Simulation summary

compound	space group	method	result
ordered CdSe0.2Te0.8	I-4m2	Stillinger-Weber (force field)	single-crystal elastic constant C44 25.29 GPa; ν_H 0.292; v_L (polycrystal) 3.538 km/s; transverse wave speed c_T in a polycrystalline solid 1.917 km/s; elastic Debye temperature θ_D 199.2 K
BaPd2InAl	P4/nmm	PET-OMAD-S (machine-learned potential)	single-crystal elastic constant C44 19.85 GPa; ν_H 0.386; v_L (polycrystal) 3.619 km/s; transverse wave speed c_T in a polycrystalline solid 1.560 km/s; elastic Debye temperature θ_D 186.9 K
Co3Pt	I4/mmm	MACE-MPA-0 (machine-learned potential)	single-crystal elastic constant C44 138.8 GPa; ν_H 0.280; v_L (polycrystal) 5.451 km/s; transverse wave speed c_T in a polycrystalline solid 3.015 km/s; elastic Debye temperature θ_D 433.6 K
MgAuZn2	I-4m2	PET-MAD-S 1.6 (machine-learned potential)	single-crystal elastic constant C44 31.14 GPa; ν_H 0.390; v_L (polycrystal) 3.464 km/s; transverse wave speed c_T in a polycrystalline solid 1.470 km/s; elastic Debye temperature θ_D 196.6 K
Hf3GeN2	P63/mmc	MACE-MPA-0 (machine-learned potential)	single-crystal elastic constant C44 118.5 GPa; ν_H 0.296
ordered Hf0.2Ti0.8C	I4/mmm	PET-MAD-S 1.6 (machine-learned potential)	single-crystal elastic constant C44 162.4 GPa; ν_H 0.199; v_L (polycrystal) 8.372 km/s; transverse wave speed c_T in a polycrystalline solid 5.130 km/s; elastic Debye temperature θ_D 764.4 K
Co2Pd3	R-3m	SevenNet-l3i5 (machine-learned potential)	single-crystal elastic constant C44 51.69 GPa; ν_H 0.330; v_L (polycrystal) 4.762 km/s; transverse wave speed c_T in a polycrystalline solid 2.399 km/s; elastic Debye temperature θ_D 333.9 K
YScPt2	Fm-3m	PBEsol	single-crystal elastic constant C44 20.92 GPa; ν_H 0.410; v_L (polycrystal) 3.836 km/s; transverse wave speed c_T in a polycrystalline solid 1.500 km/s; elastic Debye temperature θ_D 189.8 K
Cs2AgCuCl6	I4/mmm	SevenNet-l3i5 (machine-learned potential)	single-crystal elastic constant C44 7.39 GPa; highest Γ-point phonon frequency of the simulation cell 299.8 cm⁻¹; ν_H 0.305; v_L (polycrystal) 2.498 km/s; transverse wave speed c_T in a polycrystalline solid 1.324 km/s; elastic Debye temperature θ_D 142.6 K
Ca2ZnNAs	P4/mmm	PET-OMAD-S (machine-learned potential)	single-crystal elastic constant C44 57.94 GPa; ν_H 0.213
SrAg5In	I-4m2	SevenNet-0 (machine-learned potential)	single-crystal elastic constant C44 15.46 GPa; ν_H 0.377; v_L (polycrystal) 3.207 km/s; transverse wave speed c_T in a polycrystalline solid 1.423 km/s; elastic Debye temperature θ_D 170.8 K
Ti2Ni2CuAl5	P4/mbm	EAM (force field)	single-crystal elastic constant C44 31.17 GPa; ν_H 0.392; v_L (polycrystal) 4.994 km/s; transverse wave speed c_T in a polycrystalline solid 2.104 km/s; elastic Debye temperature θ_D 281.5 K
Y3PtAl3Ge2	P-62m	MACE-MPA-0 (machine-learned potential)	single-crystal elastic constant C44 66.43 GPa; ν_H 0.274; v_L (polycrystal) 4.795 km/s; transverse wave speed c_T in a polycrystalline solid 2.677 km/s; elastic Debye temperature θ_D 325.6 K
MgMnIn4S8	R3m	PET-OMat-S (machine-learned potential)	single-crystal elastic constant C44 18.22 GPa; ν_H 0.342; v_L (polycrystal) 4.748 km/s; transverse wave speed c_T in a polycrystalline solid 2.330 km/s; elastic Debye temperature θ_D 274.4 K
Mg2Pb2SnS5	R3m	PET-OMat-S (machine-learned potential)	single-crystal elastic constant C44 41.13 GPa; ν_H 0.276; v_L (polycrystal) 4.327 km/s; transverse wave speed c_T in a polycrystalline solid 2.406 km/s; elastic Debye temperature θ_D 281.1 K
Pt4Cu	R-3m	MEAM (force field)	single-crystal elastic constant C44 53.34 GPa; ν_H 0.385; v_L (polycrystal) 4.105 km/s; transverse wave speed c_T in a polycrystalline solid 1.776 km/s; elastic Debye temperature θ_D 244.7 K
MoFe2Pt3	P4/mmm	EAM (force field)	single-crystal elastic constant C44 73.13 GPa; ν_H 0.387; v_L (polycrystal) 4.107 km/s; transverse wave speed c_T in a polycrystalline solid 1.767 km/s; elastic Debye temperature θ_D 247.8 K
CsLiI2	P4/nmm	rev-vdW-DF2	single-crystal elastic constant C44 2.98 GPa
FeNiCu2	P4mm	PET-OMat-S (machine-learned potential)	single-crystal elastic constant C44 94.59 GPa; ν_H 0.319; v_L (polycrystal) 5.176 km/s; transverse wave speed c_T in a polycrystalline solid 2.670 km/s; elastic Debye temperature θ_D 394.2 K
Cr5Ir	P4/mmm	SevenNet-l3i5 (machine-learned potential)	single-crystal elastic constant C44 45.31 GPa; ν_H 0.393; v_L (polycrystal) 5.012 km/s; transverse wave speed c_T in a polycrystalline solid 2.104 km/s; elastic Debye temperature θ_D 306.7 K
RbZnP	P-6m2	MACE-MPA-0 (machine-learned potential)	single-crystal elastic constant C44 14.55 GPa; ν_H 0.248; v_L (polycrystal) 4.205 km/s; transverse wave speed c_T in a polycrystalline solid 2.434 km/s; elastic Debye temperature θ_D 267.2 K
Mg4Sc5Rh	P4/mmm	PET-OMAD-S (machine-learned potential)	single-crystal elastic constant C44 49.57 GPa; ν_H 0.296; v_L (polycrystal) 5.185 km/s; transverse wave speed c_T in a polycrystalline solid 2.792 km/s; elastic Debye temperature θ_D 335.1 K
Fe4Co5	I4/mmm	PET-OMat-S (machine-learned potential)	single-crystal elastic constant C44 122.4 GPa; ν_H 0.296; v_L (polycrystal) 5.802 km/s; transverse wave speed c_T in a polycrystalline solid 3.121 km/s; elastic Debye temperature θ_D 461.1 K
TiNiAl2	P3m1	PET-OMat-S (machine-learned potential)	single-crystal elastic constant C44 58.62 GPa; ν_H 0.304; v_L (polycrystal) 6.275 km/s; transverse wave speed c_T in a polycrystalline solid 3.328 km/s; elastic Debye temperature θ_D 452.4 K
Y3Sc3RhPb2	P-62m	PET-OMAD-S (machine-learned potential)	single-crystal elastic constant C44 43.18 GPa; highest Γ-point phonon frequency of the simulation cell 226.2 cm⁻¹; ν_H 0.300; v_L (polycrystal) 3.872 km/s; transverse wave speed c_T in a polycrystalline solid 2.070 km/s; elastic Debye temperature θ_D 236.4 K
Sc2MnRh3	P-3m1	PET-OMat-S (machine-learned potential)	single-crystal elastic constant C44 60.94 GPa; ν_H 0.295; v_L (polycrystal) 5.279 km/s; transverse wave speed c_T in a polycrystalline solid 2.846 km/s; elastic Debye temperature θ_D 376.1 K
ZrHf2Se6	P-31m	SevenNet-0+D3(BJ) (machine-learned potential)	single-crystal elastic constant C44 11.07 GPa; ν_H 0.270
Fe2Co5Pt	R3m	EAM (force field)	single-crystal elastic constant C44 47.02 GPa; ν_H 0.364
PbTa2V2O11	R-3m	SevenNet-l3i5 (machine-learned potential)	single-crystal elastic constant C44 30.29 GPa; ν_H 0.329; v_L (polycrystal) 4.949 km/s; transverse wave speed c_T in a polycrystalline solid 2.500 km/s; elastic Debye temperature θ_D 332.6 K
AuCu3Al2	I41/amd	PET-OMat-S (machine-learned potential)	single-crystal elastic constant C44 60.03 GPa; ν_H 0.369
Mo2V3Co	R-3m	PET-OMat-S (machine-learned potential)	single-crystal elastic constant C44 42.83 GPa; highest Γ-point phonon frequency of the simulation cell 403.2 cm⁻¹; ν_H 0.376; v_L (polycrystal) 5.859 km/s; transverse wave speed c_T in a polycrystalline solid 2.612 km/s; elastic Debye temperature θ_D 366.3 K
SmRh	Pm-3m	r²SCAN	single-crystal elastic constant C44 31.73 GPa; largest local magnetic moment (spin contribution) 5.246 Bohr magnetons; ν_H 0.390; v_L (polycrystal) 3.345 km/s; transverse wave speed c_T in a polycrystalline solid 1.418 km/s; elastic Debye temperature θ_D 172.5 K